H-type lanthanum pyrosilicate | DFT (r2SCAN) | shear modulus 46 GPa | Young's modulus 117 GPa
SrCo2Ge2 (I4/mmm) | DFT (r2SCAN) | shear modulus 53 GPa | Young's modulus 126 GPa
tetragonal W2Al (P42/mnm) | DFT (r2SCAN) | shear modulus 132 GPa | Young's modulus 336 GPa
orthorhombic Mg2MnPd5 (Pbam) | DFT (r2SCAN) | shear modulus 41 GPa | Young's modulus 111 GPa
MnP-type IrSi (Pnma) | DFT (LDA) | shear modulus 92 GPa | Young's modulus 244 GPa
cubic Cu7Ge (Fm-3m) | DFT (r2SCAN) | shear modulus 48 GPa | Young's modulus 130 GPa
tetragonal Sr8Al11NbO24Se2 (P-4) | DFT (r2SCAN) | shear modulus 34 GPa | Young's modulus 90 GPa
melilite-type Ca2Ga2GeO7 | DFT (r2SCAN) | shear modulus 45 GPa | Young's modulus 117 GPa